Calculated properties

tetragonal ordered LiMg₀.₅Zn₀.₅Pt₂ (space group P4/mmm); r²SCAN; phonon-limited resistivity at 300 K: 4.0 μΩ cm
trigonal ordered K₀.₇₅Na₀.₂₅SrBi (space group P3̄m1); HSE06 with spin-orbit coupling; inversion energy by HSE06 (negative if inverted): -0.21 eV
CuPt-type In₀.₅Ga₀.₅P; a calculation of effective masses (r2SCAN on HSE06's structure, without spin-orbit coupling); mean hole mass: 0.41 mₑ; density-of-states mass of the electrons: 0.12 mₑ; electron mass in the lightest direction: 0.10 mₑ; electron mass in the heaviest direction: 0.19 mₑ; electrons' distance to the next band at their edge: 1.02 eV; density-of-states mass of the holes: 1.02 mₑ; vs lab value: In0.5Ga0.5P (partially ordered, R3m): electron mass 0.08 m_e (film, from linear shift of interface free-electron to acceptor line in GaAs/In0.5Ga0.5P heterostructure, magneto-photoluminescence)
tetragonal Ba₂TiSi₂O₈ (space group P4bm); GGA-PBEsol; largest transverse coefficient e31,f of a clamped film: 2.06 C/m²
rhombohedral ordered CuBr₀.₅Cl₀.₅ (space group R3̄m); HSE; theoretical least direct gap: 2.05 eV
hexagonal La2O3 (space group P-3m1); HSE; theoretical band gap: 5.29 eV; vs lab value: band gap 6.0 eV (indirect, approximate)
orthorhombic YScIr (space group Pnma); r2SCAN, from the Fermi surface; mean plasma frequency: 2.03 eV
NbZnAl2 (space group I4/mmm); r²SCAN; magnetic moment: 0.00 μB per atom
IrI2F2 (space group Cmmm); r²SCAN; width of the clear window above the lowest plasmon: 0.28 eV; width of the hyperbolic range of photon energy: 0.92 eV; chroma C*: 9; lightness L*: 66; redness a*: -7; yellowness b*: 4
rutile TiO2 (space group P42/mnm); r2SCAN+rVV10; lowest optical vibration at Γ: 88 cm⁻¹; highest vibration at Γ, with the longitudinal shift: 820 cm⁻¹
monoclinic CdCl (space group C2/m); r2SCAN+rVV10; volume: 25.5 Å³ per atom
trigonal Tl₂ZrF₆ (space group P3̄m1); r2SCAN+rVV10; formation energy: -3.16 eV per atom